We ran r2SCAN meta-GGA on the (101) surface of NbWB (Cmcm) and found that its WF is 4.68 eV.
We ran r2SCAN meta-GGA on the (110) surface of MnGaAl2 (I4/mmm) and found that its WF is 4.10 eV.
When the (111) surface of LaInSe (P4/nmm) is calculated with r2SCAN+rVV10, the WF is 3.14 eV.
We ran r2SCAN meta-GGA on the (110) surface of NbZnGaAl (I-4m2) and found that its WF is 4.35 eV.
When the (111) surface of TiNiRh2 (P4_2/mmc) (treated as non-magnetic) is calculated with r2SCAN meta-GGA, the WF is 4.47 eV.
When the (11-20) surface of Sc2Re3Os (P63/mmc) is calculated with r2SCAN meta-GGA, the WF is 4.13 eV.
When the (105) surface of LuTi2N2 (Immm) is calculated with r2SCAN meta-GGA, the WF is 2.95 eV.
We ran r2SCAN meta-GGA on the (314) surface of NbV3Re4 (I4/mmm) and found that its WF is 4.12 eV.
When the (110) surface of ZrTe (I41md) is calculated with r2SCAN+rVV10, the WF is 3.47 eV.
When the (110) surface of full-Heusler MnCo2As is calculated with r2SCAN meta-GGA, the WF is 4.44 eV.
When the (0001) surface of ZnAl2 (P-3m1) is calculated with r2SCAN meta-GGA, the WF is 4.34 eV.
We ran r2SCAN+rVV10 on the (01-12) surface of La2RuIr5 (P-3m1) and found that its WF is 3.70 eV.
When the (101) surface of Sc4TaC4 (C2/m) is calculated with r2SCAN meta-GGA, the WF is 3.44 eV.
We ran r2SCAN+D4 on the (01-11) surface of Ra2S (P-3m1) and found that its WF is 2.23 eV.
When the (0001) surface of Mg4Cu3Si2 (P312) is calculated with r2SCAN meta-GGA, the WF is 3.89 eV.
When the (111) surface of BaIrAs2 (Cmcm) is calculated with r2SCAN meta-GGA, the WF is 3.70 eV.